Relaxed structures from a DFT study of these cases:
- an O vacancy with added H near the interface of amorphous La2O3 on amorphous SiO2
- an O vacancy near the interface of amorphous La2O3 on amorphous SiO2

They can include metastable forms and reference structures, such as a clean host or a free molecule. Learned potentials proposed many of the starting structures, and made any amorphous part.

A periodic cell (HLa36O123Si35, charge +2, net moment 1 μB), relaxed in r2SCAN:
195
Lattice="11 0 0 0 11 0 0 0 26.0342" pbc="T T T"
Si 1.34 3.889 0.053
O 4.549 5.788 0.072
O 5.725 8.106 0.289
O 0.887 8.199 0.336
La 1.304 0.849 0.431
O 7.384 10.847 0.56
O 9.934 0.474 0.808
La 8.696 2.97 0.775
O 2.719 3.352 0.801
O 0.101 3.306 0.928
La 10.305 6.427 0.859
O 2.98 10.398 1.044
La 2.772 7.088 1.349
O 6.005 3.294 1.539
O 8.742 4.992 2.172
La 7.215 9.025 2.402
O 5.342 10.603 2.39
O 0.867 6.106 2.573
O 9.495 8.374 2.614
La 6.403 5.358 2.729
O 1.239 0.87 2.895
O 8.502 2.033 2.895
O 4.065 5.801 2.94
La 2.668 3.935 3.223
La 10.015 0.023 3.251
La 6.221 1.611 3.343
O 2.608 8.307 3.39
La 3.119 10.591 3.396
O 6.343 7.523 3.985
O 3.837 2.237 4.14
La 9.616 3.968 4.168
La 0.177 7.598 4.2
O 7.862 10.277 4.358
O 6.86 4.042 4.514
O 0.974 3.767 4.807
O 10.163 1.711 4.988
La 3.961 7.204 4.955
O 0.25 9.865 4.966
La 1.339 1.581 5.553
O 3.56 5.008 5.638
O 6.114 1.382 5.708
O 9.929 5.816 5.657
O 3.01 10.643 5.9
La 7.384 8.468 5.962
La 8.344 1.073 6.207
La 5.27 3.531 6.163
O 1.754 7.403 6.16
La 1.433 5.119 6.756
O 5.25 8.182 6.841
La 1.274 9.513 7.048
La 4.843 10.664 7.441
O 7.305 10.373 7.469
O 1.51 2.674 7.641
O 8.671 3.035 7.579
O 10.399 0.23 7.79
La 8.816 5.601 7.819
O 8.712 7.936 7.852
O 6.27 4.977 8.062
O 5.033 2.013 8.263
O 10.94 5.096 8.617
O 2.829 10.127 8.652
O 2.94 5.216 8.863
La 10.529 2.597 9.036
La 4.848 6.723 8.996
La 8.973 9.983 8.953
La 3.149 2.775 9.349
La 6.985 2.967 9.275
O 5.25 9.101 9.93
O 8.712 1.255 10.129
O 8.594 4.516 10.13
La 1.254 5.737 10.46
O 1.165 3.417 10.698
La 3.062 9.777 10.799
O 3.15 7.208 11.014
O 2.878 1.107 11.051
O 6.146 6.518 11.104
H 9.94 9.384 11.143
O 4.158 3.816 11.55
O 9.045 9.573 11.543
La 6.613 8.717 11.623
O 6.683 2.745 11.65
La 8.041 5.212 12.139
La 8.47 1.158 12.329
O 6.06 10.921 12.427
Si 5.402 3.294 12.468
La 2.077 2.455 12.609
O 10.681 6.219 12.689
La 4.228 6.148 12.756
O 10.944 1.436 12.917
O 1.553 9.519 12.982
O 1.96 4.974 13.165
O 8.894 3.313 13.344
O 5.916 4.568 13.316
O 4.742 2.094 13.398
O 8.191 7.517 13.476
La 10.343 8.555 13.466
Si 5.186 0.532 13.625
Si 0.628 5.571 13.84
O 5.668 7.819 13.792
O 3.754 10.763 13.822
Si 2.303 10.15 14.253
O 9.809 10.605 14.345
Si 10.822 0.848 14.428
Si 7.049 7.742 14.632
Si 9.532 3.493 14.81
O 10.799 4.532 14.766
O 1.035 6.876 14.841
O 1.371 0.378 14.87
O 6.172 0.53 14.914
O 10.159 2.067 15.329
O 2.591 8.933 15.302
O 3.58 6.347 15.414
O 7.348 9.169 15.365
O 8.331 4.122 15.73
O 7.257 6.581 15.747
Si 2.322 7.397 15.721
Si 6.725 10.502 16.038
O 5.639 4.667 16.257
Si 7.222 5.106 16.411
Si 4.238 5.374 16.625
O 7.856 0.254 16.902
O 5.432 10.127 16.929
O 3.069 4.301 16.952
O 2.121 7.392 17.319
O 0.964 2.848 17.758
O 4.461 6.383 17.872
O 7.612 5.152 17.991
Si 8.302 1.12 18.184
O 9.909 1.303 18.211
O 7.586 2.572 18.216
Si 2.374 3.505 18.188
Si 3.327 7.414 18.432
Si 5.197 9.849 18.499
O 3.426 2.36 18.618
O 3.933 8.874 18.634
Si 10.766 2.54 18.815
Si 8.147 3.932 18.92
O 9.769 3.82 18.955
O 6.575 9.179 19.064
O 4.854 0.226 19.276
O 1.955 4.491 19.41
O 7.869 0.397 19.553
Si 3.772 1.301 19.791
O 2.781 6.909 19.833
Si 7.614 9.905 20.08
O 2.436 0.524 20.269
O 0.388 2.174 20.271
O 9.057 9.191 20.271
O 7.596 4.069 20.431
Si 2.484 5.5 20.553
O 4.395 2.171 21.015
Si 1.114 0.981 21.104
O 3.852 4.832 21.092
O 0.339 8.183 21.223
O 0.053 10.78 21.203
Si 10.267 9.385 21.355
O 6.784 10.016 21.452
O 1.474 5.89 21.767
Si 4.385 3.537 21.875
Si 7.432 3.824 22.011
Si 1.333 7.446 22.27
O 2.868 8.041 22.273
O 5.858 3.857 22.422
O 1.652 1.501 22.54
O 7.999 2.372 22.489
O 8.123 5.021 22.832
O 9.543 9.36 22.793
Si 6.29 10.048 22.948
O 3.47 3.341 23.205
O 4.737 9.659 23.196
Si 3.859 8.316 23.498
O 6.369 0.534 23.585
Si 2.445 2.178 23.774
O 0.804 7.738 23.768
O 7.166 9.011 23.824
Si 7.552 1.638 23.873
O 4.908 7.149 23.863
Si 8.752 8.684 23.999
O 8.986 7.107 24.132
Si 8.298 5.641 24.31
O 8.802 0.834 24.538
O 1.326 2.952 24.688
O 0.957 10.325 24.723
O 3.371 1.328 24.797
O 6.988 2.68 24.943
O 3.013 8.608 24.867
Si 1.307 8.806 24.945
O 6.858 5.901 25.062
O 9.216 4.829 25.312
Si 5.534 6.82 25.351
O 9.191 9.313 25.423
La 4.856 3.524 25.634
O 1.355 5.468 25.909
Si 8.822 10.846 25.867
La 4.866 10.467 26.028

A periodic cell (HLa36O123Si35, net moment 1 μB), relaxed in r2SCAN:
195
Lattice="11 0 0 0 11 0 0 0 26.0342" pbc="T T T"
O 4.541 5.779 0.012
La 4.878 10.453 0.044
Si 1.358 3.887 0.073
O 5.725 8.099 0.26
O 0.919 8.195 0.338
La 1.322 0.853 0.47
O 7.391 10.845 0.551
O 9.952 0.441 0.806
La 8.712 2.982 0.789
O 2.732 3.338 0.822
O 0.116 3.284 0.92
La 10.315 6.438 0.928
O 2.996 10.415 1.078
La 2.792 7.048 1.391
O 6.078 3.271 1.524
O 8.776 4.973 2.2
La 7.236 8.996 2.417
O 5.368 10.563 2.41
O 0.89 6.114 2.605
O 9.511 8.309 2.602
La 6.441 5.333 2.76
O 1.274 0.888 2.911
O 8.573 2.026 2.86
O 4.085 5.739 2.922
La 10.041 0.018 3.279
La 2.707 3.836 3.303
La 6.314 1.55 3.402
O 2.689 8.291 3.403
La 3.133 10.6 3.47
O 6.382 7.501 3.973
O 3.99 2.167 4.089
La 9.606 3.907 4.256
La 0.19 7.57 4.265
O 7.883 10.281 4.335
O 6.911 4.044 4.515
O 0.994 3.648 4.85
O 0.309 9.851 4.95
O 10.126 1.636 5.022
La 4 7.157 4.969
O 3.581 4.922 5.595
O 6.285 1.424 5.736
La 1.27 1.479 5.723
O 10.03 5.757 5.658
La 7.436 8.519 5.985
O 3.004 10.634 5.966
O 1.81 7.351 6.139
La 5.331 3.498 6.19
La 8.434 1.011 6.407
La 1.453 5.077 6.764
O 5.278 8.161 6.819
La 1.254 9.428 7.12
O 8.743 3.114 7.504
O 9.088 8.037 7.545
O 7.348 10.285 7.601
La 4.843 10.53 7.616
O 1.521 2.712 7.685
O 10.541 0.199 7.78
La 8.871 5.686 7.865
O 6.305 4.983 8.045
O 5.018 1.995 8.262
O 10.96 5.169 8.618
O 2.796 10.022 8.684
O 2.935 5.263 8.861
La 4.843 6.732 9.029
La 10.541 2.694 9.099
La 9.129 9.85 9.087
La 7.019 2.959 9.229
La 3.165 2.816 9.387
O 5.215 9.078 9.777
O 8.777 1.326 9.978
O 8.627 4.424 10.113
H 0.359 8.72 10.347
La 1.242 5.852 10.486
O 1.145 3.522 10.724
La 3.015 9.793 10.889
O 2.731 1.154 11.018
O 6.064 6.496 11.114
O 3.166 7.226 11.078
O 6.532 2.459 11.545
O 4.14 3.798 11.538
O 8.595 9.9 11.472
La 6.497 8.768 11.621
La 8.088 5.37 12.047
La 8.507 1.172 12.217
Si 5.391 3.201 12.409
O 5.052 10.557 12.361
La 2.022 2.519 12.624
O 10.674 6.262 12.663
La 10.205 8.738 12.725
La 4.269 6.097 12.771
O 10.983 1.408 12.972
O 1.538 9.611 13.025
O 8.864 3.389 13.241
O 6.001 4.463 13.203
O 1.938 5.027 13.161
O 4.659 2.078 13.386
O 8.201 7.619 13.423
Si 4.826 0.467 13.65
Si 0.588 5.611 13.835
O 5.685 7.741 13.858
O 9.52 10.639 14.079
O 3.381 0.135 14.326
Si 10.614 0.762 14.426
Si 2.08 10.157 14.432
O 6.137 0.338 14.632
Si 7.105 7.746 14.622
Si 9.475 3.489 14.718
O 10.781 4.482 14.696
O 0.986 6.817 14.908
O 0.944 0.11 15.144
O 9.974 2.03 15.275
O 2.551 8.884 15.34
O 3.558 6.337 15.419
O 7.328 9.119 15.469
O 8.309 4.081 15.705
O 7.373 6.558 15.699
Si 2.264 7.353 15.735
Si 6.703 10.523 15.921
O 5.653 4.703 16.209
Si 7.247 5.107 16.369
Si 4.252 5.389 16.604
O 7.815 0.388 16.721
O 5.434 10.282 16.901
O 3.111 4.292 16.958
O 2.11 7.329 17.349
O 0.974 2.878 17.742
O 4.493 6.387 17.86
O 7.613 5.163 17.964
Si 8.288 1.152 18.056
O 9.898 1.332 18.132
O 7.57 2.596 18.192
Si 2.384 3.527 18.185
Si 3.351 7.417 18.405
Si 5.191 9.888 18.441
O 3.933 8.898 18.529
O 3.412 2.372 18.645
Si 10.759 2.549 18.769
O 9.768 3.829 18.929
Si 8.145 3.947 18.892
O 6.543 9.177 19.033
O 4.838 0.224 19.287
O 7.865 0.37 19.397
O 1.967 4.535 19.394
Si 3.766 1.303 19.802
O 2.868 6.936 19.844
Si 7.604 9.92 20.017
O 0.376 2.173 20.229
O 9.046 9.208 20.248
O 2.429 0.528 20.28
O 7.613 4.077 20.413
Si 2.514 5.53 20.542
O 4.401 2.163 21.025
Si 1.102 1.003 21.095
O 3.856 4.822 21.093
O 0.33 8.203 21.213
O 0.041 10.8 21.185
Si 10.255 9.405 21.335
O 6.809 10.102 21.405
O 1.491 5.927 21.744
Si 4.397 3.533 21.881
Si 7.453 3.819 21.994
Si 1.336 7.478 22.261
O 2.86 8.089 22.253
O 5.878 3.861 22.396
O 1.636 1.54 22.527
O 8.016 2.362 22.464
O 8.157 5 22.823
O 9.543 9.394 22.775
Si 6.296 10.085 22.903
O 4.743 9.687 23.121
O 3.49 3.336 23.21
Si 3.865 8.359 23.471
O 6.377 0.556 23.57
Si 2.449 2.183 23.779
O 4.905 7.181 23.827
O 0.817 7.757 23.763
O 7.163 9.028 23.764
Si 7.568 1.648 23.864
O 8.98 7.121 24.049
Si 8.744 8.697 23.966
Si 8.311 5.656 24.294
O 8.81 0.834 24.533
O 1.346 2.971 24.69
O 0.955 10.334 24.735
O 3.367 1.315 24.788
O 3.031 8.653 24.844
O 7.01 2.708 24.914
O 6.858 5.921 25.009
Si 1.323 8.819 24.953
O 9.222 4.878 25.324
Si 5.527 6.822 25.313
O 9.175 9.306 25.399
La 4.875 3.502 25.685
O 1.368 5.465 25.936
Si 8.83 10.842 25.865

A periodic cell (HLa36O123Si35, charge +3), relaxed in r2SCAN:
195
Lattice="11 0 0 0 11 0 0 0 26.0342" pbc="T T T"
Si 1.359 3.877 0.052
O 4.553 5.793 0.074
O 5.725 8.111 0.287
O 0.899 8.19 0.311
La 1.336 0.83 0.416
O 7.41 10.845 0.552
O 9.957 0.471 0.807
La 8.724 2.956 0.772
O 2.742 3.336 0.791
La 10.344 6.403 0.838
O 0.123 3.321 0.951
O 3.017 10.367 1.036
La 2.804 7.137 1.323
O 6.008 3.312 1.528
O 8.775 4.975 2.178
La 7.255 9.044 2.403
O 5.378 10.623 2.393
O 0.926 6.116 2.559
O 9.536 8.382 2.616
La 6.424 5.38 2.689
O 1.281 0.859 2.89
O 8.509 2.015 2.927
O 4.095 5.83 2.942
La 10.07 0.019 3.248
La 2.664 4.008 3.18
La 6.227 1.655 3.307
O 2.638 8.319 3.389
La 3.161 10.572 3.378
O 6.391 7.533 3.984
O 3.78 2.307 4.228
La 9.622 3.97 4.172
La 0.211 7.598 4.182
O 7.937 10.216 4.402
O 6.834 4.055 4.487
O 0.987 3.834 4.792
La 4.012 7.219 4.95
O 10.234 1.711 5.002
O 0.3 9.859 4.956
La 1.45 1.637 5.476
O 6.165 1.39 5.668
O 3.586 5.056 5.668
O 9.88 5.844 5.661
La 7.493 8.408 5.947
O 3.076 10.64 5.916
La 5.259 3.518 6.125
La 8.372 1.043 6.152
O 1.776 7.416 6.167
La 1.467 5.145 6.756
O 5.341 8.145 6.841
La 1.336 9.546 7.02
O 7.37 10.337 7.421
La 4.917 10.609 7.437
O 1.556 2.675 7.625
O 8.726 2.988 7.611
La 8.852 5.585 7.828
O 10.493 0.194 7.907
O 8.838 7.919 7.949
O 6.298 4.967 8.087
O 5.078 1.968 8.259
O 10.975 5.131 8.645
O 2.916 9.982 8.697
O 2.977 5.216 8.872
La 10.594 2.521 8.996
La 4.904 6.757 8.97
La 8.966 9.989 8.985
La 7.01 2.968 9.245
La 3.202 2.771 9.324
O 5.45 9.094 9.851
O 8.729 1.162 10.223
O 8.573 4.527 10.172
La 1.338 5.67 10.459
O 1.185 3.393 10.67
H 9.444 7.916 10.773
La 3.301 9.844 10.856
O 2.875 1.133 11.017
O 3.191 7.262 11.02
O 6.165 6.582 11.149
O 9.284 8.752 11.236
O 4.123 3.848 11.544
O 6.602 2.679 11.617
La 6.643 8.728 11.666
La 8.025 5.287 12.149
O 5.384 10.686 12.326
La 8.439 1.333 12.385
Si 5.362 3.298 12.448
La 2.084 2.468 12.601
O 10.63 6.224 12.692
La 4.228 6.178 12.769
O 1.544 9.508 12.919
O 10.978 1.472 12.975
O 1.922 4.989 13.111
O 8.863 3.389 13.348
O 5.919 4.562 13.279
O 4.696 2.113 13.389
La 10.331 8.54 13.479
Si 4.935 0.507 13.624
O 8.19 7.555 13.554
Si 0.592 5.547 13.823
O 5.665 7.819 13.832
O 9.495 10.675 14.006
O 3.428 0.066 14.098
Si 2.14 10.094 14.295
Si 10.637 0.778 14.397
O 6.149 0.405 14.707
O 10.815 4.459 14.745
Si 7.03 7.748 14.697
Si 9.497 3.49 14.831
O 0.987 6.834 14.84
O 0.95 10.993 15.017
O 2.603 8.836 15.22
O 9.987 1.996 15.306
O 3.548 6.274 15.386
O 7.326 9.151 15.464
Si 2.3 7.328 15.703
O 8.327 4.135 15.757
O 7.227 6.568 15.782
Si 6.685 10.539 15.986
O 5.63 4.625 16.248
Si 7.198 5.097 16.445
Si 4.223 5.325 16.613
O 7.811 0.371 16.783
O 3.058 4.255 16.941
O 5.395 10.262 16.909
O 2.103 7.351 17.297
O 0.927 2.862 17.75
O 4.452 6.359 17.835
O 7.58 5.161 18.02
Si 8.263 1.147 18.13
O 9.87 1.324 18.174
O 7.544 2.593 18.224
Si 2.351 3.486 18.189
Si 3.327 7.4 18.396
O 3.921 8.872 18.529
Si 5.172 9.871 18.464
O 3.385 2.328 18.622
Si 10.732 2.543 18.81
Si 8.115 3.939 18.945
O 9.736 3.822 18.972
O 6.543 9.168 19.012
O 4.822 0.203 19.305
O 1.959 4.495 19.399
O 7.832 0.364 19.462
Si 3.741 1.284 19.807
O 2.809 6.912 19.813
Si 7.595 9.884 20.029
O 9.043 9.183 20.233
O 2.408 0.506 20.285
O 0.366 2.167 20.256
O 7.557 4.073 20.45
Si 2.497 5.505 20.536
O 4.369 2.167 21.019
Si 1.081 0.977 21.103
O 3.86 4.832 21.084
O 0.347 8.193 21.189
O 0.011 10.785 21.195
Si 10.251 9.374 21.323
O 6.788 10.005 21.416
O 1.48 5.9 21.741
Si 4.368 3.533 21.877
Si 7.411 3.823 22.029
Si 1.339 7.456 22.239
O 2.878 8.043 22.253
O 1.618 1.504 22.538
O 8.001 2.377 22.495
O 5.837 3.833 22.456
O 8.1 5.024 22.845
O 9.536 9.323 22.765
Si 6.308 10.031 22.919
O 3.438 3.35 23.199
O 4.753 9.651 23.18
Si 3.87 8.311 23.478
O 6.399 0.511 23.574
O 0.807 7.744 23.739
Si 2.429 2.171 23.764
O 7.173 8.988 23.802
Si 7.566 1.627 23.872
O 4.916 7.143 23.859
Si 8.759 8.667 23.988
O 8.998 7.094 24.161
Si 8.298 5.632 24.322
O 8.83 0.842 24.536
O 1.317 2.93 24.7
O 0.966 10.325 24.716
O 3.372 1.32 24.776
O 3.019 8.605 24.846
Si 1.314 8.802 24.918
O 6.992 2.652 24.957
O 6.863 5.895 25.085
O 9.216 4.806 25.315
Si 5.539 6.823 25.348
O 9.208 9.314 25.402
La 4.867 3.536 25.595
O 1.385 5.457 25.901
Si 8.849 10.844 25.856
La 4.902 10.469 25.999

A periodic cell (HLa36O123Si35, charge +1), relaxed in r2SCAN:
195
Lattice="11 0 0 0 11 0 0 0 26.0342" pbc="T T T"
Si 1.465 3.852 0.069
O 5.723 8.132 0.248
O 1.063 8.225 0.254
La 1.356 0.789 0.504
O 7.454 10.852 0.535
O 2.86 3.354 0.816
La 10.49 6.485 0.834
O 9.993 0.434 0.906
La 8.874 2.989 0.918
O 0.266 3.228 0.979
O 3.057 10.354 1.046
La 2.975 7.317 1.391
O 6.227 3.373 1.531
O 5.436 10.756 2.254
O 8.996 4.908 2.399
La 7.206 9.045 2.366
O 1.139 6.288 2.531
O 9.472 8.258 2.495
La 6.592 5.406 2.785
O 4.221 5.813 2.918
O 1.251 0.605 3.007
O 8.649 1.98 3.096
La 2.62 4.179 3.216
La 6.338 1.662 3.298
O 3.165 8.469 3.387
La 3.354 10.717 3.42
La 10.086 10.845 3.403
O 6.495 7.497 3.979
O 3.681 2.306 4.133
O 7.803 10.308 4.233
La 10.819 7.226 4.257
La 9.45 3.796 4.49
O 6.828 3.968 4.492
O 0.814 3.987 4.809
La 4.116 7.174 4.975
O 10.409 1.368 5.257
O 10.415 9.262 5.299
La 1.617 1.776 5.526
O 6.129 1.355 5.605
O 3.528 4.941 5.616
O 9.343 5.956 5.617
O 1.691 7.29 5.886
La 7.713 8.411 5.926
O 2.894 10.738 5.933
La 8.287 0.981 6.173
La 5.231 3.464 6.164
O 5.452 8.193 6.731
La 1.486 5.175 6.86
La 1.278 9.367 6.861
O 8.731 2.991 7.423
O 7.52 10.34 7.465
La 4.976 10.397 7.61
O 1.51 2.752 7.678
La 8.591 5.553 7.906
O 6.228 4.708 8.016
O 8.636 7.816 8.058
O 4.958 1.858 8.235
O 3.027 9.027 8.466
O 10.861 5.173 8.611
O 0.32 10.312 8.845
O 2.845 5.344 8.861
La 4.614 7.057 9.047
La 10.508 2.783 9.149
La 6.965 2.768 9.181
La 9.105 9.748 9.218
La 3.188 2.909 9.332
O 5.548 9.229 9.662
O 8.768 1.234 9.99
O 8.57 4.349 10.094
La 2.061 9.813 10.416
La 1.134 5.874 10.504
O 1.13 3.538 10.678
H 10.951 8.262 10.685
O 2.602 1.089 10.774
O 3.035 7.346 11.021
O 5.951 6.569 11.091
O 6.52 2.717 11.549
O 8.558 9.678 11.53
O 4.017 3.787 11.569
La 6.336 8.851 11.695
La 7.873 5.209 12.06
La 8.366 1.085 12.233
Si 5.298 3.28 12.442
La 2.005 2.456 12.519
O 6.049 0.046 12.615
O 10.544 6.208 12.639
La 4.119 6.175 12.727
O 10.889 1.504 12.822
O 1.338 9.555 12.843
La 10.059 8.63 12.98
O 1.833 5.01 13.114
O 8.739 3.327 13.292
O 5.834 4.564 13.256
O 4.632 2.136 13.44
O 8.005 7.437 13.401
O 3.529 10.837 13.641
Si 4.999 0.558 13.702
Si 0.497 5.601 13.806
O 5.507 7.734 13.914
Si 2.13 10.133 14.109
O 9.642 10.667 14.108
Si 10.698 0.854 14.306
Si 6.954 7.708 14.624
Si 9.419 3.492 14.738
O 10.684 4.53 14.711
O 1.201 0.32 14.803
O 0.921 6.865 14.827
O 2.532 8.902 15.108
O 5.68 0.403 15.154
O 10.058 2.063 15.24
O 7.264 9.202 15.233
O 3.456 6.307 15.381
Si 2.223 7.407 15.642
O 8.252 4.105 15.72
O 7.263 6.617 15.8
Si 6.645 10.458 16.043
O 5.596 4.712 16.231
Si 7.186 5.119 16.416
O 7.835 0.395 16.625
Si 4.19 5.411 16.593
O 3.069 4.323 17.025
O 5.707 9.887 17.214
O 2.09 7.51 17.253
O 1.004 2.805 17.771
O 4.438 6.476 17.788
Si 8.305 1.085 18.003
O 7.569 5.097 18.007
O 9.908 1.286 18.108
Si 2.419 3.44 18.216
O 7.576 2.512 18.263
Si 3.273 7.448 18.382
O 3.491 2.285 18.572
O 3.876 8.882 18.743
Si 5.235 9.738 18.733
Si 10.763 2.495 18.774
O 9.774 3.783 18.906
Si 8.149 3.886 18.923
O 7.864 0.139 19.21
O 4.904 0.182 19.389
O 2.024 4.323 19.526
O 6.447 8.998 19.547
O 2.706 6.813 19.725
Si 3.818 1.29 19.807
Si 7.686 9.867 20.142
O 0.333 2.106 20.248
O 2.461 0.546 20.277
O 9.122 9.139 20.313
O 7.671 4.04 20.466
Si 2.544 5.449 20.554
O 4.426 2.211 21.001
Si 1.134 0.983 21.109
O 3.952 4.88 21.115
O 0.432 8.156 21.179
O 0.117 10.746 21.24
Si 10.351 9.341 21.37
O 7.158 10.419 21.562
O 1.567 5.873 21.786
Si 4.446 3.557 21.891
Si 7.503 3.803 22.05
Si 1.453 7.447 22.218
O 2.983 8.053 22.157
O 1.689 1.536 22.528
O 8.059 2.349 22.534
O 5.925 3.843 22.453
O 9.678 9.283 22.826
O 8.203 4.98 22.902
Si 6.448 10.154 22.948
O 4.895 9.697 22.952
O 3.528 3.342 23.215
Si 3.993 8.396 23.354
O 0.951 7.778 23.716
O 6.44 0.566 23.756
Si 2.514 2.159 23.779
O 5.013 7.224 23.782
O 7.261 9.032 23.785
Si 7.664 1.664 23.962
Si 8.833 8.672 24.024
O 9.032 7.091 24.194
Si 8.335 5.627 24.378
O 8.931 0.845 24.58
O 1.408 2.905 24.72
O 3.15 8.773 24.708
O 1.012 10.377 24.708
O 3.452 1.291 24.773
Si 1.444 8.87 24.868
O 7.152 2.741 25.016
O 6.865 5.9 25.065
Si 5.548 6.855 25.293
O 9.231 4.862 25.441
O 9.275 9.313 25.438
La 4.989 3.588 25.672
O 1.406 5.422 25.899
Si 8.914 10.845 25.904
O 4.513 5.841 25.994
La 4.928 10.534 25.967

A periodic cell (HLa36O123Si35, net moment 1 μB), relaxed in r2SCAN:
195
Lattice="11 0 0 0 11 0 0 0 26.0342" pbc="T T T"
O 4.516 5.793 0.003
La 4.877 10.468 0.026
Si 1.348 3.894 0.076
O 5.707 8.11 0.256
O 0.903 8.206 0.323
La 1.312 0.854 0.461
O 7.383 10.851 0.538
O 9.941 0.453 0.807
La 8.706 2.988 0.806
O 2.725 3.345 0.82
O 0.109 3.285 0.924
La 10.308 6.45 0.939
O 2.992 10.406 1.059
La 2.782 7.082 1.38
O 6.054 3.293 1.535
O 8.776 4.977 2.216
La 7.231 9.024 2.418
O 5.362 10.595 2.397
O 0.892 6.135 2.604
O 9.502 8.321 2.606
La 6.437 5.363 2.755
O 1.258 0.867 2.894
O 8.551 2.031 2.882
O 4.083 5.777 2.914
La 10.035 0.024 3.281
La 2.711 3.89 3.288
La 6.291 1.583 3.414
O 2.661 8.309 3.401
La 3.14 10.605 3.443
O 6.364 7.524 3.964
O 3.916 2.17 4.113
La 9.597 3.926 4.278
La 0.191 7.585 4.279
O 7.87 10.295 4.333
O 6.881 4.066 4.508
O 0.996 3.698 4.829
O 10.163 1.657 5.016
La 3.981 7.188 4.971
O 0.273 9.856 4.977
La 1.331 1.525 5.645
O 3.581 4.956 5.594
O 6.276 1.449 5.738
O 10.016 5.777 5.675
O 3.026 10.619 5.932
La 7.41 8.507 5.982
La 5.329 3.535 6.209
O 1.797 7.381 6.164
La 8.447 1.003 6.378
La 1.456 5.091 6.777
O 5.26 8.166 6.813
La 1.271 9.492 7.13
O 8.74 3.103 7.487
O 8.952 7.998 7.612
O 7.333 10.307 7.578
La 4.852 10.568 7.574
O 1.522 2.686 7.65
O 10.477 0.168 7.813
La 8.868 5.674 7.899
O 6.316 4.993 8.035
O 5.019 2.007 8.253
O 10.972 5.132 8.63
O 2.816 10.199 8.696
O 2.947 5.207 8.855
La 4.834 6.715 9.026
La 10.536 2.648 9.07
La 9.057 9.84 9.102
La 7.019 2.944 9.228
La 3.147 2.744 9.388
O 5.228 9.065 9.77
O 8.749 1.335 9.979
O 8.625 4.419 10.101
La 1.274 5.776 10.49
O 1.142 3.454 10.717
H 8.869 7.463 10.689
La 3.089 9.811 10.878
O 3.173 7.207 11.044
O 2.779 1.14 11.08
O 6.066 6.482 11.093
O 6.526 2.483 11.538
O 4.122 3.801 11.534
O 8.576 9.952 11.503
La 6.537 8.739 11.609
La 8.101 5.387 12.028
La 8.493 1.192 12.229
O 5.124 10.568 12.341
Si 5.38 3.215 12.403
La 2.022 2.504 12.65
O 10.664 6.252 12.659
La 10.158 8.725 12.728
La 4.267 6.1 12.762
O 10.966 1.409 12.965
O 1.517 9.583 12.992
O 1.929 5.021 13.144
O 8.859 3.409 13.248
O 5.985 4.477 13.2
O 4.667 2.081 13.383
O 8.193 7.619 13.463
Si 4.843 0.468 13.626
Si 0.583 5.606 13.829
O 5.676 7.752 13.843
O 9.521 10.627 14.095
O 3.384 0.109 14.257
Si 10.611 0.758 14.421
Si 2.076 10.14 14.388
O 6.129 0.351 14.64
Si 7.079 7.752 14.64
Si 9.475 3.495 14.724
O 10.789 4.478 14.702
O 0.988 6.812 14.898
O 0.962 0.114 15.111
O 9.97 2.029 15.271
O 2.557 8.877 15.307
O 3.559 6.328 15.411
O 7.296 9.123 15.49
O 8.313 4.094 15.715
O 7.327 6.563 15.719
Si 2.267 7.351 15.718
Si 6.686 10.536 15.931
O 5.645 4.681 16.218
Si 7.235 5.105 16.378
Si 4.246 5.381 16.601
O 7.805 0.396 16.728
O 5.415 10.311 16.913
O 3.099 4.29 16.957
O 2.11 7.338 17.332
O 0.963 2.878 17.744
O 4.486 6.384 17.854
O 7.601 5.168 17.972
Si 8.276 1.16 18.063
O 9.886 1.338 18.137
O 7.558 2.603 18.202
Si 2.375 3.524 18.185
Si 3.346 7.418 18.395
Si 5.181 9.896 18.448
O 3.929 8.898 18.526
O 3.402 2.368 18.643
Si 10.747 2.555 18.773
O 9.758 3.836 18.934
Si 8.136 3.954 18.9
O 6.536 9.184 19.03
O 4.825 0.221 19.308
O 7.853 0.378 19.404
O 1.962 4.53 19.396
Si 3.753 1.306 19.809
O 2.854 6.938 19.83
Si 7.597 9.924 20.016
O 0.363 2.18 20.234
O 9.04 9.214 20.241
O 2.414 0.534 20.286
O 7.606 4.088 20.422
Si 2.508 5.534 20.536
O 4.385 2.173 21.029
Si 1.088 1.011 21.1
O 3.853 4.835 21.091
O 0.327 8.213 21.2
O 0.026 10.809 21.194
Si 10.246 9.409 21.331
O 6.804 10.098 21.407
O 1.484 5.933 21.737
Si 4.386 3.544 21.882
Si 7.442 3.829 22.002
Si 1.33 7.486 22.248
O 2.857 8.095 22.241
O 5.867 3.866 22.403
O 1.623 1.551 22.53
O 8.007 2.372 22.47
O 8.143 5.007 22.836
O 9.533 9.384 22.769
Si 6.292 10.089 22.904
O 4.737 9.695 23.121
O 3.474 3.354 23.209
Si 3.858 8.364 23.462
O 6.373 0.56 23.569
O 0.807 7.765 23.748
Si 2.438 2.196 23.779
O 4.9 7.189 23.819
O 7.156 9.034 23.769
Si 7.562 1.654 23.869
Si 8.737 8.699 23.969
O 8.968 7.124 24.067
Si 8.297 5.66 24.308
O 8.809 0.841 24.528
O 1.334 2.979 24.692
O 0.946 10.343 24.721
O 3.361 1.328 24.784
O 3.018 8.656 24.832
O 7.002 2.706 24.926
Si 1.311 8.826 24.939
O 6.841 5.925 25.021
O 9.205 4.881 25.34
Si 5.51 6.832 25.311
O 9.175 9.316 25.396
La 4.867 3.518 25.684
O 1.355 5.472 25.942
Si 8.825 10.851 25.86
